| Crystal | Symmetry | System | Method | Calculated E_gap [eV] | experimental value |
|---|---|---|---|---|---|
| SrGa2S4 | Fddd | on the r2SCAN structure | DD-r2SCANH with spin-orbit coupling | 4.61 | band gap 4.4 eV (orthorhombic) |
| half-Heusler titanium nickel tin | F-43m, cubic | - | r2SCANh | 0.87 | - |